According to r2SCAN, AlRuPdIn in F-43m has a volume per atom of 15.3 Å³/atom. According to vdW-DF2, Bi4 La3 Y1 in Cmmm has a volume per atom of 38.6 Å³/atom.